Simulation summary

| Compound | System | Method | Remark | Quadrupole coupling C_Q of ⁷¹Ga [MHz] |
|---|---|---|---|---|
| a-In–Ga–Zn–O with cation ratio In:Ga:Zn = 2:1:1 | Ga atom (bonded to 4 O; to 5 O without the defect; 3.39 Å from the defect) at interstitial H (charge -1; as H on metal; nearest metals Zn at 1.6 Å, In at 2.1 Å, Ga at 2.7 Å, Zn at 2.8 Å and In at 3.2 Å) | LAK on r2SCAN geometries | such values missed their lab check; a learned potential made the glass; usually not the lowest form at this charge | 23.0 |
| a-InGaZnO4 (cooling rate 270 K/ps) | Ga atom (bonded to 4 O; 3.46 Å from the defect) at interstitial H (charge -1; as H on metal; nearest metals Zn at 1.7 Å, In at 1.9 Å, Ga at 2.9 Å, In at 3.1 Å and Ga at 3.5 Å) | HSE06 on r2SCAN geometries | such values missed their lab check; a learned potential made the glass; usually not the lowest form at this charge; includes a lasting rearrangement of the glass | -16.3 |